Calculated properties

Compound  Symmetry  System  Method  Aluminum-27 nuclear quadrupole coupling eQV_zz/h [MHz]  Local spin population from Voronoi analysis [electrons]
wurtzite AlN  No. 186  Ti on the Al site adjacent to Zr on the Al site (Ti_Al–Zr_Al), charge +1, spin 1/2, about Cs symmetry, nucleus: Al with 4 N at 1.88 to 1.93 Å, 3.0 Å from the atom with the most spin  r²SCAN on HSE06 geometries  4.33  0.009